Calculated properties

Task: estimate the LAK on r2SCAN geometries result for a Zn atom (bonded to 4 O; 2.65 Å from the defect) at interstitial H (charge -1; as a hydroxyl; nearest metals Zn at 2.2 Å, Zn at 2.4 Å, Zn at 2.5 Å, Zn at 2.6 Å and Zn at 2.7 Å) in amorphous Ga-Zn oxide (Ga:Zn = 1:2) (remark: such values missed their lab check; a learned potential made the glass; metals trap two of the electrons, and in HSE06 such forms are almost never as stable as charge +1; includes a lasting rearrangement of the glass).
Answer: quadrupole coupling C_Q of ⁶⁷Zn 18.1 MHz

Q: What does LAK on r2SCAN geometries give for a Zn atom (bonded to 4 O; 2.39 Å from the defect) at two interstitial H from a split H2 (charge 0; as one H on metal and a hydroxyl; the metals nearest to either H are Zn at 1.7 Å, Zn at 1.7 Å, Zn at 2.3 Å, Zn at 2.4 Å and Zn at 2.6 Å) in amorphous In-Zn-O with In:Zn = 1:5 (remark: such values missed their lab check; a learned potential made the glass)?
A: The quadrupole coupling C_Q of ⁶⁷Zn is 19.5 MHz.

Q: What does r²SCAN give for a Zn atom (bonded to 4 O; 3.28 Å from the defect) at interstitial H (charge -1; as H on metal; nearest metals Zn at 1.8 Å, In at 1.8 Å, In at 2.7 Å, Zn at 3.3 Å and Zn at 3.3 Å) in amorphous In-Ga-Zn-O (In:Ga:Zn = 3:2:1) (remark: such values missed their lab check; a learned potential made the glass; usually not the lowest form at this charge)?
A: The quadrupole coupling C_Q of ⁶⁷Zn is -9.5 MHz and the field-gradient asymmetry η is 0.82.

Q: What does LAK on r2SCAN geometries give for a Zn atom (bonded to 4 O at 1.93 to 2.31 Å) in amorphous Ga-Zn-O with Ga:Zn = 2:1 (quenched, defect-free, sample ID 3) (remark: such values missed their lab check; a learned potential made the glass)?
A: The quadrupole coupling C_Q of ⁶⁷Zn is 34.6 MHz.

Q: What does LAK on r2SCAN geometries give for a Zn atom (bonded to 3 O; to 4 O without the defect; 1.73 Å from the defect) at an O vacancy (charge 0; the missing O was bonded to 2 In and 2 Zn; nearest metals Zn at 1.6 Å, Zn at 1.7 Å, In at 2.0 Å, In at 2.3 Å and Ga at 3.3 Å) in amorphous In-Ga-Zn-O (In:Ga:Zn = 5:1:3) (remark: such values missed their lab check; a learned potential made the glass; the structure isn't a minimum in HSE06; the sign means little, as η is near 1)?
A: The quadrupole coupling C_Q of ⁶⁷Zn is -12.3 MHz.

Q: What does HSE06 on r2SCAN geometries give for a Zn atom (neighbours O at 1.90 and 1.92 Å; H at 1.60 Å; nearest metal Zn at 2.98 Å; 1.6 Å from the defect) at an O vacancy with one H 3.0 Å away (charge -1; as H on metal; the missing O was bonded to 1 In and 2 Zn; the metals nearest to the vacant site are In at 1.5 Å, Zn at 1.7 Å, Zn at 2.6 Å, Ga at 3.1 Å and Zn at 3.1 Å) in amorphous In-Ga-Zn-O (In:Ga:Zn = 1:1:4) (remark: such values missed their lab check; a learned potential made the glass; metals trap two of the electrons, and in HSE06 such forms are almost never as stable as charge +1)?
A: The quadrupole coupling C_Q of ⁶⁷Zn is 51.1 MHz and the field-gradient asymmetry η is 0.22.

Task: estimate the LAK on r2SCAN geometries result for a Zn atom (bonded to 4 O; 3.51 Å from the defect) at an O vacancy with one H 2.2 Å away (charge -1; as H on metal; the missing O was bonded to 2 In and 1 Zn; the metals nearest to the vacant site are Zn at 1.7 Å, In at 1.7 Å, In at 1.9 Å, Zn at 3.1 Å and Zn at 3.5 Å) in amorphous In-Zn-O with In:Zn = 1:1 (remark: such values missed their lab check; a learned potential made the glass; it may ionize in a larger cell; metals trap two of the electrons, and in HSE06 such forms are almost never as stable as charge +1).
Answer: quadrupole coupling C_Q of ⁶⁷Zn 21.0 MHz

Q: What does LAK on r2SCAN geometries give for a Zn atom (bonded to 5 O; 3.36 Å from the defect) at interstitial H (charge +1; as a hydroxyl; nearest metals Ga at 2.4 Å, Zn at 2.5 Å, In at 2.6 Å, In at 2.8 Å and Zn at 3.4 Å) in amorphous In-Ga-Zn-O (In:Ga:Zn = 1:4:1) (remark: such values missed their lab check; a learned potential made the glass)?
A: The quadrupole coupling C_Q of ⁶⁷Zn is 26.8 MHz.

Task: estimate the HSE06 on r2SCAN geometries result for a Zn atom (bonded to 4 O; 2.91 Å from the defect) at interstitial H (charge -1; as a hydroxyl; nearest metals Zn at 2.3 Å, Zn at 2.5 Å, Zn at 2.7 Å, In at 2.7 Å and In at 2.7 Å) in amorphous In-Zn oxide (In:Zn = 1:3) (remark: such values missed their lab check; a learned potential made the glass; it may ionize in a larger cell; metals trap two of the electrons, and in HSE06 such forms are almost never as stable as charge +1).
Answer: quadrupole coupling C_Q of ⁶⁷Zn 30.6 MHz

Task: estimate the LAK on r2SCAN geometries result for a Zn atom (bonded to 4 O; 2.78 Å from the defect) at an O vacancy (charge +2; the missing O was bonded to 1 In and 2 Zn; nearest metals In at 2.2 Å, Zn at 2.7 Å, Zn at 2.8 Å, Zn at 2.8 Å and Zn at 3.0 Å) in amorphous In-Ga-Zn-O (In:Ga:Zn = 5:1:6) (remark: such values missed their lab check; a learned potential made the glass; includes a lasting rearrangement of the glass).
Answer: quadrupole coupling C_Q of ⁶⁷Zn -43.0 MHz

Q: What does HSE06 on r2SCAN geometries give for a Zn atom (bonded to 4 O; 2.50 Å from the defect) at interstitial H (charge +1; as a hydroxyl; nearest metals Zn at 2.5 Å, Zn at 2.5 Å, Ga at 2.5 Å, In at 2.7 Å and In at 3.2 Å) in amorphous In-Ga-Zn-O (In:Ga:Zn = 2:1:2) (remark: such values missed their lab check; a learned potential made the glass)?
A: The quadrupole coupling C_Q of ⁶⁷Zn is 19.2 MHz.

Task: estimate the HSE06 on r2SCAN geometries result for a Zn atom (bonded to 4 O; 3.42 Å from the defect) at interstitial H (charge -1; as a hydroxyl; nearest metals Zn at 2.4 Å, In at 2.5 Å, In at 2.5 Å, Ga at 2.7 Å and Ga at 2.7 Å) in amorphous In-Ga-Zn-O (In:Ga:Zn = 2:3:1) (remark: such values missed their lab check; a learned potential made the glass; metals trap two of the electrons, and in HSE06 such forms are almost never as stable as charge +1; the sign means little, as η is near 1).
Answer: quadrupole coupling C_Q of ⁶⁷Zn -9.1 MHz

Task: estimate the HSE06 on r2SCAN geometries result for a Zn atom (bonded to 3 O; to 4 O without the defect; 2.75 Å from the defect) at interstitial H (charge -1; as a hydroxyl; nearest metals In at 2.4 Å, In at 2.6 Å, Zn at 2.7 Å, Zn at 2.7 Å and In at 2.8 Å) in amorphous In-Zn oxide (In:Zn = 2:1) (remark: such values missed their lab check; a learned potential made the glass; it may ionize in a larger cell; metals trap two of the electrons, and in HSE06 such forms are almost never as stable as charge +1).
Answer: quadrupole coupling C_Q of ⁶⁷Zn 31.5 MHz

Task: estimate the r²SCAN result for a Zn atom (bonded to 4 O; 2.59 Å from the defect) at an O vacancy holding two H (charge +2; as one H on metal and a hydroxyl; the missing O was bonded to 2 Ga and 1 Zn; nearest metals Zn at 1.7 Å, Ga at 1.8 Å, Ga at 3.0 Å, Ga at 3.1 Å and Ga at 3.6 Å) in amorphous Ga-Zn-O with Ga:Zn = 1:1 (remark: such values missed their lab check; a learned potential made the glass; includes a lasting rearrangement of the glass).
Answer: quadrupole coupling C_Q of ⁶⁷Zn -14.1 MHz and field-gradient asymmetry η 0.82

Q: What does LAK on r2SCAN geometries give for a Zn atom (bonded to 4 O; 3.10 Å from the defect) at interstitial H (charge +1; as a hydroxyl; nearest metals Ga at 2.5 Å, In at 2.5 Å, Ga at 2.8 Å, Zn at 2.9 Å and In at 2.9 Å) in amorphous In-Ga-Zn oxide (In:Ga:Zn = 2:1:3) (remark: such values missed their lab check; a learned potential made the glass)?
A: The quadrupole coupling C_Q of ⁶⁷Zn is 12.5 MHz.

Task: estimate the HSE06 on r2SCAN geometries result for a Zn atom (bonded to 4 O; 3.98 Å from the defect) at an O vacancy (charge +2; the missing O was bonded to 2 In and 2 Zn; nearest metals In at 2.4 Å, Zn at 2.5 Å, Zn at 2.7 Å, In at 2.8 Å and Zn at 2.9 Å) in amorphous In-Zn-O with In:Zn = 1:2 (remark: such values missed their lab check; a learned potential made the glass; includes a lasting rearrangement of the glass).
Answer: quadrupole coupling C_Q of ⁶⁷Zn 22.6 MHz

Q: What does r²SCAN give for a Zn atom (bonded to 4 O; 2.78 Å from the defect) at an O vacancy holding one H (charge +1; as H on metal; the missing O was bonded to 3 In; nearest metals In at 2.0 Å, In at 2.1 Å, In at 2.3 Å, Zn at 2.8 Å and Ga at 3.3 Å) in amorphous In-Ga-Zn-O (In:Ga:Zn = 3:1:1) (remark: such values missed their lab check; a learned potential made the glass; includes a lasting rearrangement of the glass)?
A: The quadrupole coupling C_Q of ⁶⁷Zn is 20.4 MHz and the field-gradient asymmetry η is 0.32.

Q: What does r²SCAN give for a Zn atom (bonded to 4 O; 3.36 Å from the defect) at an O vacancy (charge 0; the missing O was bonded to 1 Ga and 3 Zn; nearest metals Zn at 1.5 Å, Zn at 1.6 Å, Zn at 1.6 Å, Ga at 2.6 Å and Zn at 3.2 Å) in amorphous Ga-Zn-O with Ga:Zn = 1:5 (remark: such values missed their lab check; a learned potential made the glass)?
A: The quadrupole coupling C_Q of ⁶⁷Zn is 20.1 MHz and the field-gradient asymmetry η is 0.84.

Task: estimate the LAK on r2SCAN geometries result for a Zn atom (bonded to 4 O at 1.93 to 2.02 Å) in amorphous In-Ga-Zn oxide (In:Ga:Zn = 1:3:6) (defect-free, quenched sample 8) (remark: such values missed their lab check; a learned potential made the glass).
Answer: quadrupole coupling C_Q of ⁶⁷Zn 14.8 MHz

Q: What does r²SCAN give for a Zn atom (bonded to 4 O; 3.81 Å from the defect) at an O vacancy (charge 0; the missing O was bonded to 1 In and 2 Ga; nearest metals Ga at 1.5 Å, Ga at 1.8 Å, In at 2.9 Å, In at 2.9 Å and Zn at 3.2 Å) in amorphous In-Ga-Zn-O (In:Ga:Zn = 1:2:1) (remark: such values missed their lab check; a learned potential made the glass)?
A: The quadrupole coupling C_Q of ⁶⁷Zn is -15.5 MHz and the field-gradient asymmetry η is 0.87.

Task: estimate the r²SCAN result for a Zn atom (bonded to 4 O; 3.48 Å from the defect) at interstitial H (charge +1; as a hydroxyl; nearest metals Ga at 2.4 Å, Ga at 2.4 Å, Ga at 2.8 Å, Ga at 3.0 Å and Ga at 3.1 Å) in amorphous Ga-Zn-O with Ga:Zn = 5:1 (remark: such values missed their lab check; a learned potential made the glass).
Answer: quadrupole coupling C_Q of ⁶⁷Zn 35.7 MHz and field-gradient asymmetry η 0.23